With r2SCAN + SOC, we obtain for Pd7Pt4Ru [P-3m1, trigonal] a local orbital moment on Ru for spin quantisation along the c axis of 0.002 μB and a ruthenium orbital moment m_orb for S ∥ a of 0.002 μB.
Calculations on a-Sc0.7Tb0.3O1.5 on SiGe with DFT-r2SCAN (remark: a learned potential made the glass; this method failed its lab check) yield a density of the dielectric of 5.098 g/cm³ and an electronic contribution to the insulator's dielectric constant of 4.045.
With r2SCAN+rVV10 with HSE06 band edges, we obtain for monolayer PbI2 on Sb(01-12) (remark: this method failed a lab check: a barrier's change between two contacts, against spectra) an n-type Schottky barrier of -0.143 eV.
With HSE06 + SOC, we obtain for the GaAs1−xSbx (x = 0.75)/In0.9375Ga0.0625P0.3125Sb0.6875 heterojunction (substrate: GaSb(001)) a conduction band lineup (second layer measured from the first layer) of -0.030 eV and a calculated bandgap of the second layer of 0.255 eV.
With DFT-r2SCAN, we obtain for Hf2O9ScSr3 [P-3m1, trigonal] a Curie temperature (Tc) of 70 K, a magnon stiffness of 427 meV Å² and a magnetic exchange stiffness (Aex) of 0.79 pJ/m.
With r2SCAN shifted to the HSE06 gap, we obtain for BaCa2F7 [C2/m, monoclinic] a n at 589 nm of 0.99.
Calculations on BaCaCoLa2 [P4/mmm, tetragonal] with DFT-r2SCAN yield a fractional change in magnetic moment per fractional change in volume of 13.0.
With DFT-r2SCAN, we obtain for Ir4PtIn5 [P4/mmm] a Vzz(Pt) of 7.08 ×10²¹ V/m² and an EFG asymmetry parameter η at the Pt site of 0.00.
Calculations on the 197Au Mössbauer spectrum of AuCaTe3Y [C2/m, monoclinic] with r2SCAN+rVV10 yield a quadrupole splitting ΔEQ of Au of 1.11 mm/s, a Vzz(Au) of 9.68 ×10²¹ V/m² and an EFG asymmetry parameter η at the Au site of 0.69.
With DFT-r2SCAN, we obtain for 6H-perovskite Ba3Ir2O9Zn an Ir quadrupolar coupling magnitude of 407 MHz and a highest NQR transition frequency for Ir of 204 MHz.
With r2SCAN+rVV10, we obtain for CsPO2S [P-1] (at 300 K) an anharmonic linewidth/frequency (heat-capacity-weighted, %) of 4.3.
Calculations on CoSn [P63/mmc] with r2SCAN + SOC yield a MAE density of 0.28 MJ/m³ and a magnetocrystalline anisotropy (MCA) of 0.060 meV per magnetic atom.
Calculations on Au2Pt3 [R-3m, rhombohedral] with DFT-r2SCAN yield a Vzz(Au) of -2.49 ×10²¹ V/m², an EFG asymmetry parameter η at the Au site of 0.00, an Au quadrupolar coupling magnitude of 32.9 MHz and a highest NQR transition frequency for Au of 16.4 MHz.
Calculations on Ni8RhIr2 [C2/m] with DFT-r2SCAN yield a Vzz(Ir) of -0.92 ×10²¹ V/m², an EFG asymmetry parameter η at the Ir site of 0.72, an Ir quadrupolar coupling magnitude of 18.1 MHz and a highest NQR transition frequency for Ir of 9.81 MHz.
Calculations on CoGaMg2 [P63/mmc, hexagonal] with r2SCAN + SOC yield a MAE density of 0.13 MJ/m³ and a magnetocrystalline anisotropy (MCA) of 0.055 meV per magnetic atom.
Calculations on Se at the Al position in melt-quenched amorphous Al50N50 (at.%) with DFT-HSE06 (remark: this method missed its lab check in oxides; a learned potential made the glass; only 2 of 6 sites gave a value) yield a site-to-site standard deviation of the vertical transition level (+3 → +2) relative to the valence band maximum of 0.37 eV.
With G0W0 from HSE06, we obtain for CsCu2I3 [Cmcm] (on the r2SCAN+rVV10 structure) a calculated band gap of 4.1 eV.
With DFT-HSE06, we obtain for vanadium at the Ca position in B2C2Ca [I4/mcm, tetragonal] a charge-state transition level (1+/0) referenced to the VBM of 0.29 eV and a charge-state transition level (1+/0) under the CBM of 0.71 eV.
Calculations on Li2O6OsTi [R3, rhombohedral] with DFT-r2SCAN yield a Vzz(Os) of 9.48 ×10²¹ V/m² and an EFG asymmetry parameter η at the Os site of 0.29.
With DFT-r2SCAN, we obtain for Ti2O(PO4)2 [P-1] an rms vibrational amplitude of O in the a direction at 298 K of 0.109 Å, an rms displacement of O along the b axis at 298 K of 0.118 Å and a r.m.s. amplitude of thermal vibration of O along the c-axis at T = 298 K of 0.112 Å.
With r2SCAN+U, we obtain for MnP2O7 [P-1] a one-dimensional rms displacement of Mn atoms at 298 K of 0.060 Å, a one-dimensional rms displacement of P atoms at 298 K of 0.064 Å and a one-dimensional rms displacement of O atoms at 298 K of 0.088 Å.
With BLYP, we obtain for NaCl-type lithium iodide a highest Γ-point phonon frequency including LO-TO splitting of 245 cm^-1 and a longitudinal optical phonon frequency at the Γ point of 245 cm^-1.
Calculations on scandium carbodiimide [R-3c, rhombohedral] (T/K = 300) with DFT-r2SCAN yield a percentage contribution of four-phonon processes to the scattering of heat-carrying phonons of 7 and a coherence contribution to lattice thermal conductivity in percent of 5.
Calculations on DyO3V [P21/c, monoclinic] with r2SCAN+U yield a volume of 11 Å^3/atom.
With r2SCAN + SOC, we obtain for Mn2Zr [P63/mmc, hexagonal] a zirconium orbital moment m_orb for S ∥ a of -0.012 μB and a Zr orbital magnetic moment (spin quantization axis along [120]) of -0.009 μB.
As measured, IrAs2 (P21/c) has an optical gap of 1.0 eV (arsenopyrite type, powder, 298 K, approximate value, diffuse reflectance). With r2SCAN+DMFT at 600 K with a fixed double counting, paramagnetic, we obtain for iridarsenite (IrAs2) [P21/c] (on the r2SCAN structure) a calculated band gap of 0.9 eV.
With HSE06 + SOC, we obtain for holes in FeH8Mg2Sr [P-3m1, trigonal] (remark: The holes are so heavy that they may hop rather than move in bands, which the calculation assumes) a thermopower at 300 K for a doping level of 1e+18 cm⁻³ of 831 μV/K, a thermopower at 300 K for a doping level of 1e+19 cm⁻³ of 632 μV/K, a thermopower at 300 K for a doping level of 1e+20 cm⁻³ of 434 μV/K and a thermopower at 300 K for a doping level of 1e+21 cm⁻³ of 237 μV/K.
Calculations on Mn at the Mg position in magnesium boron nitride [P4/mmm, tetragonal] (Wyck. 1a, frac. coords. 0 0 0, most defect-favoring growth limit) with r2SCAN with HSE06 band edges (remark: further charges may be stable) yield an E_form (EF at midgap) of -0.51 eV.
Calculations on Ge3La2Mn [Pmm2, orthorhombic] with r2SCAN + SOC yield a MAE density of 0.099 MJ/m³ and a magnetocrystalline anisotropy (MCA) of 0.088 meV per magnetic atom.
Calculations on Ba4CdO12Ru3 [C2/m, monoclinic] with r2SCAN + SOC yield a MAE density of 0.047 MJ/m³ and a magnetocrystalline anisotropy (MCA) of 0.029 meV per magnetic atom.
With DFT-r2SCAN, we obtain for ScMn4Si2 [P42/mnm] (remark: With all its spins parallel, the crystal lies 194 meV per spin above this order in r2SCAN, which is far more than in the model. So its spins don't follow the model, and none of these values can be relied on) a paramagnetic Curie temperature θp of -1510 K.
With DFT-r2SCAN, we obtain for AuNiTi4 [P4/mmm, tetragonal] a TN of 40 K and a mean-field ordering temperature of 60 K.